{"formula": "Ga5As3Se3", "sg": "Pmm2", "case": "S substituting for As (site 1 of 2), 1 in 12", "xc": "r2SCAN", "lattice constant a [Å]": 3.974, "b [Å]": 11.84, "lattice constant c [Å]": 5.648, "⟨dNN⟩ (dopant site, 4-fold coordination) [Å]": 2.466, "atomic volume change ΔΩ/Ω0 [%]": 0.462}
{"formula": "Ca2AuO2Br (11-20)", "sg": "R-3m", "case": "film 3.8 angstroms in thickness", "xc": "WC", "ionization potential [eV]": 4.1}
{"formula": "BaSr4La", "sg": "Amm2", "xc": "HSE03", "electronic density of states near the Fermi level (within about 0.4 eV) [states/eV per atom]": 1.539}
{"formula": "NiAuIn4", "sg": "P4/mmm", "case": "neutral Ni vacancy, 24-atom cell", "xc": "PBEsol", "electronic density of states near the Fermi level (within about 0.4 eV) [states/eV per atom]": 0.411}